Computed values

Task: estimate the r2SCAN result for Y2Rh5GeB2 [P4/mbm].
Answer: plasma frequency 2.99 eV, rms Fermi velocity 5.07 ×10⁵ m/s, resistivity times mean free path 29.1 ×10⁻¹⁶ Ω m², lowest plasma frequency 1.53 eV, highest plasma frequency 4.70 eV and resistivity times mean free path along best axis 12.2 ×10⁻¹⁶ Ω m²

Q: What does r2SCAN give for La2YGa4 [Immm]?
A: The plasma frequency is 2.69 eV, the rms Fermi velocity is 3.10 ×10⁵ m/s, the resistivity times mean free path is 22.9 ×10⁻¹⁶ Ω m², the lowest plasma frequency is 1.64 eV, the highest plasma frequency is 3.46 eV and the resistivity times mean free path along best axis is 14.4 ×10⁻¹⁶ Ω m².